With transition-state theory on rev-vdW-DF2//r2SCAN+rVV10 (no better than guessing on published processes), we obtain for the initial uptake of HfI4 after the inhibitor 3-hexyne (100 Pa; a full layer wherever it stays) on bare Cu(111) vs. a-SiO2 (4.1 OH/nm²) (precursor partial pressure 10 Pa) (remark: this method missed its lab check on sticking probabilities; first steps on ideal surfaces, not a film's selectivity; one patch of a glass that a learned potential made; the limits are for a further step that takes 1 s or no time; the reference surface relaxed to a lower form; the slab has a lower form; this approach missed its lab check on selectivity; uptake on Cu(111) is rough) a lower limit of log10 of the uptake-rate ratio Cu(111)/SiO2 at 250 °C of -9.7 and an upper bound on log10 of the uptake-rate ratio, Cu(111) to SiO2, at 250 °C of 0.0.